r2SCAN gives SrPd2Ag3 [P6/mmm] a mean atoms-in-molecules (AIM) charge on Sr of 1.43 e, a mean atoms-in-molecules (AIM) charge on Pd of -0.47 e and a mean atoms-in-molecules (AIM) charge on Ag of -0.16 e.
r2SCAN gives Ni7Pt5 [P2] a mean atoms-in-molecules (AIM) charge on Ni of 0.33 e and a mean atoms-in-molecules (AIM) charge on Pt of -0.46 e.
r2SCAN predicts that RuPt [Pmmn] has a mean atoms-in-molecules (AIM) charge on Ru of 0.27 e and a mean atoms-in-molecules (AIM) charge on Pt of -0.27 e.
r2SCAN+rVV10 predicts that SnGe2S6 [C2/c] has a mean atoms-in-molecules (AIM) charge on Sn of 1.59 e, a mean atoms-in-molecules (AIM) charge on Ge of 1.43 e and a mean atoms-in-molecules (AIM) charge on S of -0.74 e.
r2SCAN predicts that Ca3Ru2Zn9 [Immm] has a mean atoms-in-molecules (AIM) charge on Ca of 1.37 e, a mean atoms-in-molecules (AIM) charge on Ru of -0.82 e and a mean atoms-in-molecules (AIM) charge on Zn of -0.27 e.
r2SCAN predicts that Ag3RuF7 [Cm] has a mean atoms-in-molecules (AIM) charge on Ag of 0.83 e, a mean atoms-in-molecules (AIM) charge on Ru of 2.07 e and a mean atoms-in-molecules (AIM) charge on F of -0.65 e.
r2SCAN+rVV10 predicts that C10H11N3O5 [P-1] has a mean atoms-in-molecules (AIM) charge on C of 0.41 e, a mean atoms-in-molecules (AIM) charge on H of 0.27 e, a mean atoms-in-molecules (AIM) charge on O of -0.95 e and a mean atoms-in-molecules (AIM) charge on N of -0.77 e.
r2SCAN+rVV10 predicts that MnSbS3 [Pnma] has a mean atoms-in-molecules (AIM) charge on Mn of 1.32 e, a mean atoms-in-molecules (AIM) charge on Sb of 1.29 e and a mean atoms-in-molecules (AIM) charge on S of -0.87 e.
r2SCAN+rVV10 predicts that Cs2PaBr2Cl4 [C2/m] has a mean atoms-in-molecules (AIM) charge on Cs of 0.88 e, a mean atoms-in-molecules (AIM) charge on Pa of 2.42 e, a mean atoms-in-molecules (AIM) charge on Br of -0.67 e and a mean atoms-in-molecules (AIM) charge on Cl of -0.71 e.
r2SCAN gives MgAl7 [Fm-3m] a mean atoms-in-molecules (AIM) charge on Mg of 1.56 e and a mean atoms-in-molecules (AIM) charge on Al of -0.22 e.
r2SCAN predicts that PbZrO3 [Cm] has a mean atoms-in-molecules (AIM) charge on Pb of 1.37 e, a mean atoms-in-molecules (AIM) charge on Zr of 2.66 e and a mean atoms-in-molecules (AIM) charge on O of -1.34 e.
r2SCAN+U predicts that CsCoHP3O10 [C2] has a mean atoms-in-molecules (AIM) charge on Cs of 0.94 e, a mean atoms-in-molecules (AIM) charge on Co of 1.92 e, a mean atoms-in-molecules (AIM) charge on H of 0.67 e, a mean atoms-in-molecules (AIM) charge on P of 3.88 e and a mean atoms-in-molecules (AIM) charge on O of -1.52 e.